- Lu7GeNb7WO32 [P2]: DD-RSH-CAM with spin-orbit coupling calculated bandgap energy 3.45 eV
- Sr23AgW7TcO48 [P-1]: r2SCANh magnetic moment 0.00 Bohr magnetons per atom
- Hg3Zr2Ti3Br10 [Cm]: rev-vdW-DF2 calculated bandgap energy 0.60 eV
- Cs2Ir9Al7Sb2 [P4/nmm]: r2SCAN+rVV10 magnetic moment 0.00 Bohr magnetons per atom
- KNaCaLu4O8 [P21/m], compare: mixture: RPBE RPBE equilibrium volume 16.47 Å³ per atom, RPBE formation energy -2.847 eV per atom
- Ru3Nb4O14 [P42/mnm], (102) surface: DFT-r2SCAN surface energy σ 1.54 J m⁻²
- MgAl4As4Te [P21]: derived from a search for surface states (r2SCAN) (remark: may differ on a face or cut of like energy) semi-local surface gap normalised to the bulk value, Eg,surf/Eg,bulk 87 %
- NbO-type WN, neutral v_{N} center: DFT-r2SCAN change in total supercell magnetisation on introducing a vacancy 0.00 μ_B
- Na2PtSe2 [Cmc21]: a fit to the RPA's screening (on r2SCAN's bands) screening parameter μ 1.17 Å⁻¹
- La2Pd3Ge5 [Ibam], (101)-oriented surface: DFT-r2SCAN surface energy σ 0.95 J m⁻²
- perovskite SrHfS3 [Pnma]: r2SCAN+rVV10 magnetic moment 0.00 Bohr magnetons per atom
- Ti4Au4N3 [R-3m]: DFT-r2SCAN compression modulus 190 GPa
- Pd5Ge2 [C2/c], C_{i} center: DFT-r2SCAN binding energy (BE) of one additional C atom -2.22 eV, change in cell volume induced by one extra carbon atom 8.2 Å³, net spin moment change of the simulation cell after inserting one carbon atom 0.00 μ_B
- In8Ga6AlMoF32 [C2/m]: DFT-r2SCAN ρ_calc 4.52 g/cm³, E_hull (compound itself excluded from the hull) 55 meV per atom, cohesive energy Ec 4.12 eV per atom
- PaS2I [Cmcm]: r2SCAN+rVV10 calculated bandgap energy 0.09 eV
- CuIrTe2 [R3m]: optB86b-vdW magnetic moment 0.00 Bohr magnetons per atom